SiH2CH3 adsorbed on Ni/Si-terminated NiSi(111) was studied in optB88-vdW//rev-vdW-DF2 (remark: the same calculation in rev-vdW-DF2 missed its lab check), where its formation energy (against CH4(g), SiH4(g) and H2(g)) equals -0.75 eV.
Mo((CH3)3CN)2(HN(CH3)2)(N(CH3)2)N adsorbed on Mo/N-terminated β-Mo2N(001) was studied in optB88-vdW//rev-vdW-DF2 (remark: the same calculation in rev-vdW-DF2 missed its lab check), where its formation energy (against Mo(s), CH4(g), NH3(g) and H2(g)) equals 5.11 eV.
Within r2SCAN+rVV10//rev-vdW-DF2, RuF adsorbed on Ru(0001) precovered with 15.7 Si per nm² (1.02 nm² cell) (remark: the same calculation in rev-vdW-DF2 missed its lab check on clean surfaces; the layer is metastable) is found to have a formation energy (against Ru(s), HF(g) and H2(g)) of -1.12 eV and a change in adsorption energy from the clean surface (positive if weaker) of -1.29 eV.
N_O in amorphous In-Ga-Zn-O (In:Ga:Zn = 2:3:1) (threefold O site in the pristine host with Ga at 1.83 Å and In at 2.01 and 2.33 Å, E_F = E_C, ½N₂ and ½O₂ as references) was studied in HSE06 hybrid DFT (remark: a learned potential made the glass; not checked against measurements, and a related check on crystals missed; one site in one model), where its formation energy (charge +1) equals 5.78 eV and its formation energy (charge -1) equals 3.49 eV.
Within r2SCAN meta-GGA, O-site F in amorphous In-Zn mixed oxide ([In]:[Zn] = 1:1) (n-type limit (E_F at the CBM), ½F₂ and ½O₂ reservoirs, O site with pre-defect bonds to In of 2.08, 2.09, 2.26 and 2.33 Å) (remark: a learned potential made the glass; not checked against measurements; one site in one model) is found to have a formation energy (charge +1) of -1.84 eV.
the SiHN(C(CH₃)(NCH(CH₃)₂))(CH(CH₃)₂) adsorbate on the Co/Si-terminated CoSi(100) slab was studied in r2SCAN+rVV10//rev-vdW-DF2 (remark: the same calculation in rev-vdW-DF2 missed its lab check; the slab's lower magnetic state isn't used), where its formation energy (against CH4(g), NH3(g), SiH4(g) and H2(g)) equals 5.05 eV.
AlCl₃I adsorbed on Al₃Sc(111) exposing both Al and Sc atoms was studied in rev-vdW-DF2 (remark: this method missed its lab check), where its formation energy (against Al(s), HCl(g), HI(g) and H2(g)) equals -6.06 eV.
Within optB88-vdW//rev-vdW-DF2, SiH3SiH2SiH2 adsorbed on Si-terminated tetragonal MoSi2(112) (remark: the same calculation in rev-vdW-DF2 missed its lab check) is found to have a formation energy (against SiH4(g) and H2(g)) of -1.06 eV.